Crystal & Symmetry & Theory & Result \\
\hline
ZrPdCuAl & P-6m2 & DFT-r2SCAN & electric field gradient (EFG) V$_{zz}$ at palladium nuclei -3.13 ×10²¹ V/m²; EFG asymmetry (Pd) 0.00; abs(C$_{Q}$) for Pd 49.9 MHz; highest NQR transition frequency for Pd 15.0 MHz; electric field gradient (EFG) V$_{zz}$ at copper nuclei 0.88 ×10²¹ V/m²; EFG asymmetry (Cu) 0.00 \\
orthorhombic LaMnIn$_{4}$ & Pmma, orthorhombic & DFT-r2SCAN & abs(C$_{Q}$) for Mn 13.3 MHz; highest NQR transition frequency for Mn 3.71 MHz \\
C12H12CoN4O4 & C2/c & r²SCAN+rVV10 & distance between the nearest nitrogen and hydrogen atoms 1.01 Å; distance between the nearest carbon and hydrogen atoms 1.08 Å; distance between the nearest carbon and oxygen atoms 1.26 Å; distance between the nearest carbon and nitrogen atoms 1.35 Å; distance between the nearest cobalt and oxygen atoms 2.11 Å \\
monoclinic Fe$_{2}$Rh$_{3}$Pt$_{4}$ & C2/m, monoclinic & DFT-r2SCAN & ⟨V$_{Bader}$⟩(Fe) 9.7 Å3; ⟨V$_{Bader}$⟩(Rh) 14.2 Å3; ⟨V$_{Bader}$⟩(Pt) 16.5 Å3 \\
Sc2RhSn6 & Cmmm & DFT-r2SCAN & volume-specific absorption cross-section σ$_{abs}$/V of a small sphere in H₂O (400–700 nm) 13 μm²/μm³; volume-specific absorption cross-section σ$_{abs}$/V of a small sphere in H₂O (700–1350 nm) 5.2 μm²/μm³ \\
monoclinic RhSbP & P2$_{1}$/c, monoclinic & DFT-r2SCAN & per-atom electron population of the occupied P(3p) states 3.5; VBM-referenced center of mass of the occupied P 3p partial DOS -3.84 eV \\
Mg(CH2N5)2·4H2O & P-1 & r²SCAN+rVV10 & average partial charge on magnesium by Bader partitioning 1.77 e; average partial charge on carbon by Bader partitioning 1.55 e; average partial charge on oxygen by Bader partitioning -1.31 e; average partial charge on nitrogen by Bader partitioning -0.65 e; average partial charge on hydrogen by Bader partitioning 0.57 e \\
triclinic Cu$_{2}$C$_{3}$S$_{3}$ & P-1, triclinic & DFT-r2SCAN & stiffness matrix element C$_{44}$ 61.9 GPa; stiffness matrix element C$_{55}$ 16.0 GPa; stiffness matrix element C$_{66}$ 20.8 GPa; stiffness matrix element C$_{14}$ 6.3 GPa; stiffness matrix element C$_{15}$ -5.3 GPa; stiffness matrix element C$_{16}$ -3.4 GPa \\